First-principles data

rVV10 predicts that a neutral S-on-Cl antisite in Mn2SCl2 (C2/m) (30-atom cell, from the pure elements) has a formation energy of 1.3 eV. LDA gives a neutral O(i) center in La2BiO5 (C2) (32-atom supercell, elemental reference states) (remark: doubtful: it includes the strain energy of another functional's geometry) a formation energy of -1.2 eV. PET-OMat-S (machine-learned potential) predicts that a neutral Br(Cl) center in Tl2SeCl2Br4 (I4/m) (36-atom supercell, elemental reference states) has a formation energy of 0.3 eV. rVV10 predicts that a neutral V(Se) center (site 1 of 4) in HfSnPt2Se8 (C2/m) (24-atom supercell, elemental reference states) has a formation energy of 1.9 eV. vdW-DF-cx predicts that a neutral Li(i) center in Li2CaGe (Fm-3m) (64-atom supercell, elemental reference states) (remark: doubtful: it includes the strain energy of another functional's geometry) has a formation energy of 2.8 eV. r2SCAN+SOC predicts that a neutral V(Rh) center (next to 3 Cu and 9 Rh) in Rh3Cu (P-6m2) (36-atom host supercell, Cu-rich regime) (remark: doubtful: it includes the strain energy of another functional's geometry) has a formation energy of 1.8 eV. PBEsol gives a neutral B(i) center in Ag4GaSn (C2/m) (24-atom supercell, elemental reference states) a formation energy of 1.8 eV. PBEsol gives a neutral V(Bi) center in Zr6TiBi2 (P31m) (27-atom supercell, elemental reference states) a formation energy of 3.4 eV. r2SCAN predicts that a neutral Ag vacancy (site 2 of 3) in HfAg3 (P4/nmm) (32-atom cell, Hf-rich) has a formation energy of 0.6 eV. MACE-MPA-0 (machine-learned potential) predicts that a neutral Ca(Sr) center in SrCaHgP2 (Cmc21) (30-atom supercell, elemental reference states) has a formation energy of 0.2 eV. PBEsol gives a neutral V(O) center (next to 2 Hf and 2 Zn) in Zn2HfO4 (Imma) (28-atom supercell, elemental reference states) a formation energy of 5.3 eV. BEEF-vdW gives a neutral V(Se) center (next to 1 In and 3 Ti) in CuTi4InSe8 (I-4m2) (28-atom supercell, elemental reference states) (remark: doubtful: it includes the strain energy of another functional's geometry) a formation energy of 1.6 eV. r2SCAN predicts that a neutral Al(Sb) center (next to 3 Al and 1 In) in In3Al4As5Sb2 (Cm) (42-atom supercell, elemental reference states) (remark: doubtful) has a formation energy of 2.5 eV. r2SCAN predicts that a neutral H interstitial in Ti8AlC4 (C2/m) (26-atom cell, from the pure elements) has a formation energy of -0.5 eV. PBEsol predicts that a neutral V(Cu) center (7-fold site) in YCu3Ga2 (P63/mmc) (36-atom supercell, elemental reference states) has a formation energy of 0.7 eV. LDA predicts that a neutral Bi(S) center (site 2 of 3) in Bi3AsS3 (P21/m) (28-atom supercell, elemental reference states) has a formation energy of 1.5 eV.